Simulation summary

| Crystal | Space group | Functional | E_mix (ref. MgZn2In2O6 and MgZn2Ga2O6, both R3m) [meV atom⁻¹] |
|---|---|---|---|
| Mg2Zn4In3GaO12 | Pm, monoclinic | LDA | 47.02 |